Crystal; Symmetry; Case; Functional; Remark; Result
NaGaSi; P-3m1, trigonal; Ca(Na), 1-in-18 replacement; r2SCAN meta-GGA; -; ΔE_sub -1.0 eV
VMo11; -; thin (001)-oriented layer, around 13 Å thick, {110} surface in the parent cubic setting, substitutional W on the outermost Mo sites; HSE06 hybrid DFT; doubtful; N(E) within ~0.2 eV of EF 0.563 states/eV per atom
BeNa2SiSe4; I-4; -; PET-OMat-S (machine-learned potential); doubtful: the cell is unstable against strain in DFT; B0 33 GPa
WAlO4; I41/a; -; EV93; -; N(E) within ~0.4 eV of EF 0.468 states/eV per atom
MgRuCoGe; F-43m, cubic; (110) slab, 14.6 Å thick layer; DFT (PBEsol); -; N(E) within ~0.2 eV of EF 0.933 states/eV per atom
Ca2Pd3Zn; R-3m, rhombohedral; -; HISS; -; N(E) within ~0.4 eV of EF 0.261 states/eV per atom
Co3CuAl4; P4/mmm, tetragonal; (110) slab, 6.0 Å thick layer; r2SCAN meta-GGA; -; "⟨dNN⟩ 2.431 Å; extent of the slab's atomic coordinates along the surface normal 4.131 Å; closest atom–atom distance 2.377 Å"
Zr4CuP; P4/mcc, tetragonal; P(Cu)^0, 24-atom cell, μi = μi(pure element); MACE-MPA-0 (machine-learned potential); -; energy of formation -3.3 eV